Ti2Ni-type Hf2Rh, titanium atom occupying a hafnium lattice site (Ti_{Hf}) (6-fold site), substituted fraction x = 1/16 | DFT (PBEsol) | mean density of states in a window of roughly ±0.4 eV centred on E_F 0.978 states/eV per atom
rhombohedral Hf2Cr3Mn (#166), neutral vacant hafnium site (Va_{Hf}), relative to the pure elements, supercell of 24 atoms | SCAN+rVV10 (remark: doubtful: it includes the strain energy of another functional's geometry) | energy of formation 5.4 eV
(1 0 0) tetragonal RhGa3 surface (#136), 9.7 Å thick layer | PET-MAD-S 1.6 (machine-learned potential) | γ_surf 1.5 J/m2
(1 1 0) cubic HfAgCuIn surface (#216), 13.8 Å thick layer | HSE06 hybrid DFT | calculated band gap E_g 0.0 eV
BaMgAsF, film with its surfaces parallel to the (100) planes, roughly 11 angstroms thick, using the ordered phase's crystallographic axes, outermost arsenic atoms replaced by antimony | HISS | calculated E_g^dir 1.400 eV
(1 0 0) monoclinic In3GaAs2Sb2 surface (#12), 13.4 Å thick layer | r2SCAN meta-GGA | mean density of states in a window of roughly ±0.2 eV centred on E_F 0.323 states/eV per atom
tetragonal Ba2MgAg7 (#115), neutral magnesium-on-barium antisite defect (Mg_{Ba}), cell size N_atoms = 30 | r2SCAN meta-GGA | mean density of states in a window of roughly ±0.4 eV centred on E_F 0.376 states/eV per atom
Sr4SiGeO8 (Pc) | r2SCAN meta-GGA (remark: doubtful) | direction-averaged hole mass m_h (harmonic mean) 2.928 m_0
orthorhombic IrWO5 (#38) | vdW-DF2 | mean density of states in a window of roughly ±0.4 eV centred on E_F 0.273 states/eV per atom
Mg3V2O8 (R-3m), (0001) surface, 13.7 Å film | MS2 | IP 6.9 eV
monoclinic Bi4SnSiO10 (#8) | LAK | calculated band gap E_g 3.0 eV
(1 0 0) tetragonal MnNi3 surface (#139), 3.5 Å thick layer | vdW-DF2 (remark: not the ground state) | net magnetization 1.5 Bohr magnetons per atom
trigonal Ta4WC2N3 (#156), vanadium atom occupying a tantalum lattice site (site 2 of 4), substituted fraction x = 1/16 | r2SCAN meta-GGA | unit-cell edge length a 2.945 angstrom | c-axis lattice parameter 14.32 angstrom | mean distance between the dopant and its 6 nearest neighbours 2.205 angstrom | relative variation of the volume per atom -0.868 %
Zr6PdIn (I4/mmm) | PET-OMat-S (machine-learned potential) (remark: without LO-TO splitting) | maximum zone-center phonon frequency (no LO-TO splitting) 202 1/cm
BaMg2P2O8 (P-3), (10-11) surface, 8.0 Å film | HSE06 hybrid DFT | γ_surf 0.4 J/m2
monoclinic CuAg3Sb4 (#8) | r²SCAN-L | mean density of states in a window of roughly ±0.4 eV centred on E_F 0.438 states/eV per atom
orthorhombic potassium iodate (KIO3) (#31) | evGW0@r²SCAN | calculated band gap E_g 4.4 eV; vs measured: KIO3 (P1): optical gap = 4.02 eV (single crystal, 298 K, optical absorption edge)
rhombohedral RbDyO2 (#166) | r2SCAN meta-GGA | mean density of states in a window of roughly ±0.2 eV centred on E_F 1.078 states/eV per atom | average Fermi velocity 0.564 10⁵ m/s | spin polarization near the Fermi level -100 % | maximum spin magnetic moment on a single atom 4.889 μ_B
orthorhombic AlIn3SbTe3 (#71) | DFT (PBEsol) | ΔH_f -0.2 eV atom⁻¹
cubic ordered CsCl0.75Br0.25 (#221), neutral vacant chlorine site (Va_{Cl}), relative to the pure elements, supercell of 32 atoms | r²SCAN+rVV10 | energy of formation 4.8 eV
orthorhombic zirconium oxide (ZrO2) (#62) | r2SCAN meta-GGA | volumetric mass density 4.742 g/cm^3 | average distance from each atom to its closest neighbor 2.087 angstrom | unit-cell edge length a 10.17 angstrom | lattice parameter b 3.283 angstrom | c-axis lattice parameter 5.171 angstrom | mean Zr–neighbor distance (6 nearest neighbors) 2.109 angstrom; vs measured: ZrO2 (monoclinic, P21/c): density = 5.65 g/cm³
Sc2Ge2Se5 (Cm), (010) surface, 10.9 Å film | DFT-LDA (remark: doubtful: it includes the strain energy of another functional's geometry) | γ_surf 0.4 J/m2
tetragonal ordered Ta7W0.5Mo0.5 (#123), neutral hydrogen interstitial defect (H_{i}), cell size N_atoms = 32 | HSE06 hybrid DFT | mean density of states in a window of roughly ±0.4 eV centred on E_F 0.930 states/eV per atom
(10-10) hexagonal MgRuAs surface (#189), 11.6 Å thick layer | HSE12 | vacuum work function 4.0 eV